First-principles data

Calculations on dissolved Ag in VN [P-6m2] (rich limits set by the pure elements or spontaneous vacancies, ignoring other compounds) with optB86b-vdW on r²SCAN geometries (remark: the same calculation in r2SCAN missed its lab check; this route is in doubt) yield an equilibrium activation energy of diffusion by V vacancies, from its most stable site (V-rich) of 7.03 eV, an equilibrium activation energy of diffusion by N vacancies, from its most stable site (V-rich) of 5.75 eV, an equilibrium activation energy of diffusion by V vacancies, from its most stable site (N-rich) of 4.30 eV and an equilibrium activation energy of diffusion by N vacancies, from its most stable site (N-rich) of 13.96 eV.